Simulation summary

formula & system & functional & remark & mixing energy relative to 0.5 rock-salt SrO + 0.5 rock-salt BaO [meV per formula unit] \\
\hline
SrO/BaO superlattice (rock salt, (111) orientation) & period of 2 + 2 cation planes, relaxed to zero stress & r2SCAN+rVV10 & not checked against measurements & 45.3 \\